Calculated properties

Calculations on MgPd2 in #62 with LDA (remark: doubtful: it includes the strain energy of another functional's geometry) yield a formation energy from the elements of -0.58 eV atom⁻¹.
With r2SCAN+SOC, we obtain for Ti2Au2C in #166 (remark: doubtful: it includes the strain energy of another functional's geometry) a formation energy from the elements of -0.65 eV atom⁻¹.
With MACE-MPA-0 (machine-learned potential), we obtain for a free-standing 2D crystal of InGe6Te8 in #148 (1 monolayer) (remark: doubtful: it includes the strain energy of another functional's geometry) a formation energy from the elements of -0.06 eV atom⁻¹.
Calculations on AgS2TaO7 in #63 with rev-vdW-DF2 yield a formation energy from the elements of -1.66 eV atom⁻¹.
Calculations on Zr3RhNi2Ga3 in #189 with r2SCAN+rVV10 yield a formation energy from the elements of -0.76 eV atom⁻¹.
With GGA-PBEsol, we obtain for Be3HgTeS3 in #160 a formation energy from the elements of -0.59 eV atom⁻¹.
With HSE, we obtain for HfTaW2Si2 in #42 (remark: doubtful: it includes the strain energy of another functional's geometry) a formation energy from the elements of -0.38 eV atom⁻¹.
With r²SCAN, we obtain for Mg4SnSeS2Te2 in Pm a formation energy from the elements of -1.07 eV atom⁻¹.